{"compound": "ZrPtS2Se2", "system": "I substituting for S (next to 1 Pt and 2 Zr) in a sheet, 25% I", "method": "r2SCAN", "computed energy separation between the highest filled and lowest empty states [eV]": 0.092}
{"compound": "rhombohedral C3Si2", "space_group": "R3m, no. 160", "system": "As-on-Si substitution (site 2 of 4), 1 in 28", "method": "PBE", "computed energy separation between the highest filled and lowest empty states [eV]": 0.000}
{"compound": "WMoO6", "space_group": "P4mm", "method": "AM05", "computed energy separation between the highest filled and lowest empty states [eV]": 0.082}
{"compound": "triclinic In2Al4NP5", "space_group": "P1, no. 1", "system": "neutral Al vacancy (site 3 of 4), 24-atom cell", "method": "LDA", "computed energy separation between the highest filled and lowest empty states [eV]": 0.000}
{"compound": "trigonal In6Te3Se2S", "space_group": "P3m1, no. 156", "method": "PBE+D3(BJ)", "computed energy separation between the highest filled and lowest empty states [eV]": 0.108}
{"compound": "monoclinic HfSSe", "space_group": "P2/m, no. 10", "system": "under -3% of biaxial strain in the (100) plane ({0001} on the underlying hexagonal axes)", "method": "PBE+D3(BJ)", "computed energy separation between the highest filled and lowest empty states [eV]": 0.000}
{"compound": "monoclinic Ge5Si11", "space_group": "Pm, no. 6", "system": "neutral Ge vacancy (site 2 of 5), 32-atom cell", "method": "MS2", "computed energy separation between the highest filled and lowest empty states [eV]": 0.000}
{"compound": "rhombohedral PbCdSeTe", "space_group": "R3m, no. 160", "system": "under -0.5% of biaxial strain in the (0001) plane", "method": "LDA (VWN)", "computed energy separation between the highest filled and lowest empty states [eV]": 0.028}
{"compound": "In3GaTe2Se2", "space_group": "P3m1", "system": "P substituting for Se (next to 3 Ga), 1 in 8", "method": "PBEsol+D3", "computed energy separation between the highest filled and lowest empty states [eV]": 0.000}
{"compound": "trigonal Ge7Sn", "space_group": "P3m1, no. 156", "system": "P-on-Sn substitution, 1 in 4", "method": "PBEsol", "computed energy separation between the highest filled and lowest empty states [eV]": 0.000}
{"compound": "hexagonal WMoTe4", "space_group": "P-6m2, no. 187", "system": "Sb-on-W substitution, 1 in 4", "method": "r2SCAN", "computed energy separation between the highest filled and lowest empty states [eV]": 0.000}
{"compound": "triclinic Na2Mn3O7", "space_group": "P-1, no. 2", "system": "H-on-O substitution (site 5 of 7), 1 in 14", "method": "PBE0", "computed energy separation between the highest filled and lowest empty states [eV]": 2.498, "net μ_spin per cell [μB]": 19, "largest local spin magnetic moment μ_spin [μB]": 3.588}
{"compound": "rhombohedral SiGe7", "space_group": "R3m, no. 160", "system": "under +1.6% of biaxial strain in the (111) plane", "method": "r2SCAN", "computed energy separation between the highest filled and lowest empty states [eV]": 0.075}
{"compound": "trigonal AlBP2", "space_group": "P3m1, no. 156", "system": "Ge-on-B substitution (site 3 of 3), 1 in 9", "method": "PBE+D3(BJ)", "computed energy separation between the highest filled and lowest empty states [eV]": 0.000}
{"compound": "rhombohedral MgZnSi2O6", "space_group": "R3, no. 146", "system": "neutral F interstitial defect, 40-atom cell", "method": "HSE06@PBE", "computed energy separation between the highest filled and lowest empty states [eV]": 3.574, "net μ_spin per cell [μB]": 1, "largest local spin magnetic moment μ_spin [μB]": 0.370}
{"compound": "orthorhombic Sn2Si5Ge7", "space_group": "Imm2, no. 44", "system": "neutral H interstitial defect, 28-atom cell", "method": "PBE", "computed energy separation between the highest filled and lowest empty states [eV]": 0.000}